First-principles data

At the HSE06 level, La2Sc4P2S [Cm, monoclinic] (remark: doubtful: it includes the strain energy of another functional's geometry) shows a ΔEf of -1.17 eV per atom. According to PET-MAD-S 1.6 (machine-learned potential), ordered AgAlS1.5Te0.5 [C2, monoclinic] has a shear modulus (VRH average) of 17.35 GPa, a Hill Young's modulus EH of 47.16 GPa, a ν (Hill average) of 0.359, a vL (polycrystal) of 4.239 km s⁻¹, a polycrystalline transverse sound velocity of 1.988 km s⁻¹ and an elastic Debye temperature θD of 233.2 K. According to PBEsol, Au4CuGa [Cmmm, orthorhombic] has a ΔEf of -0.10 eV per atom. At the PET-OMAD-S (machine-learned potential) level, Sc3Sn2N4 [R-3m, rhombohedral] shows a mean atomic volume of 15.6 Å3/atom. According to LDA, ZrRuMnAl [F-43m, cubic] (+1.6% uniaxial strain along [001]) has a net spin moment of 0.47 μB per atom. According to PBEsol, Fe2Pd3Ni3 [Pmmm, orthorhombic] has a longest Fe–neighbour distance in the first coordination sphere of 2.665 angstrom. According to GFN1-xTB (tight binding), In7P5As2 [I-4m2] has a mean atomic volume of 27.0 Å3/atom. According to PBEsol, KMn4As3 [P4/mmm, tetragonal] has a net spin moment of 1.12 μB per atom.